Computed values

* molybdenum zirconium selenide (MoZrSe4) in P-6m2, hexagonal, under biaxial strain of -2% in the (0001) plane: rev-vdW-DF2 energy relative to the unstrained cell 10.71 meV/atom, mean in-plane stress, positive in tension -3.800 GPa
* GeSi5 in I-4m2, tetragonal, -1.5% biaxial strain parallel to (110), zero out-of-plane strain: Tersoff (force field) energy relative to the unstrained cell 6.271 meV/atom, mean in-plane stress, positive in tension -3.382 GPa
* Pb8S2Se3Te3 in Pmm2, orthorhombic, +2% axial strain along [001] at fixed cross-section: PBE energy relative to the unstrained cell 1.605 meV/atom, uniaxial stress, positive in tension 0.744 GPa
* γ-lithium arsenate in Pnma, orthorhombic, under biaxial strain of +1.5% in the (001) plane: SevenNet-0+D3(BJ) (machine-learned potential) energy relative to the unstrained cell 1.891 meV/atom, mean in-plane stress, positive in tension 1.839 GPa
* S in P3221, +0.75% biaxial strain in the (0001) plane: PET-OMAD-S+D3(BJ) (machine-learned potential) energy relative to the unstrained cell 0.267 meV/atom, mean in-plane stress, positive in tension 0.278 GPa
* YNbN2S in P-6m2, hexagonal, +1% axial strain along [0001] at fixed cross-section: MACE-MPA-0 (machine-learned potential) energy relative to the unstrained cell 0.930 meV/atom, uniaxial stress, positive in tension 1.921 GPa
* intermetallic MnCoNi6 in Pmm2, orthorhombic, [010] axis strained uniaxially by +2%: MACE-MPA-0 (machine-learned potential) energy relative to the unstrained cell 3.058 meV/atom, uniaxial stress, positive in tension 4.213 GPa
* intermetallic MoRu3 in P3m1, trigonal, [0001] axis strained uniaxially by +2%: PET-OMAD-S (machine-learned potential) energy relative to the unstrained cell 7.034 meV/atom, uniaxial stress, positive in tension 8.226 GPa
* ordered KCl0.5Br0.5 in R-3m, rhombohedral, [11-20] axis strained uniaxially by +3%: SevenNet-l3i5+D3(BJ) (machine-learned potential) energy relative to the unstrained cell 1.619 meV/atom, uniaxial stress, positive in tension 0.529 GPa
* intermetallic CoCuSn2 in P-3m1, trigonal, under biaxial strain of -1.6% in the (11-20) plane: PET-OMat-S (machine-learned potential) energy relative to the unstrained cell 3.864 meV/atom, mean in-plane stress, positive in tension -2.197 GPa
* Nb5N6 in P63/mcm, -1% biaxial strain in the (10-10) plane: PBE energy relative to the unstrained cell 4.026 meV/atom, mean in-plane stress, positive in tension -5.610 GPa
* scandium indium aluminum nitride (ScIn4AlN6) in Cm, monoclinic, [100] axis strained uniaxially by -1%: PBE energy relative to the unstrained cell 0.775 meV/atom, uniaxial stress, positive in tension -1.580 GPa
* intermetallic TiWCo4 in F-43m, cubic, under biaxial strain of +2.25% in the (111) plane: EAM (force field) energy relative to the unstrained cell 12.64 meV/atom, mean in-plane stress, positive in tension 6.671 GPa
* zinc hafnium tin oxide (Zn2HfSnO6) in R3, rhombohedral, [11-20] axis strained uniaxially by +1%: SevenNet-l3i5+D3(BJ) (machine-learned potential) energy relative to the unstrained cell 0.729 meV/atom, uniaxial stress, positive in tension 2.027 GPa
* lanthanum aluminate in I4/mcm, tetragonal, +1.5% shear deformation between [110] and [001]: r2SCAN energy relative to the unstrained cell 0.808 meV/atom, shear stress 2.019 GPa
* ordered ZnSe0.5Te0.5 in P-4m2, tetragonal, under biaxial strain of +0.5% in the (100) plane: Stillinger-Weber (force field) energy relative to the unstrained cell 0.506 meV/atom, mean in-plane stress, positive in tension 0.636 GPa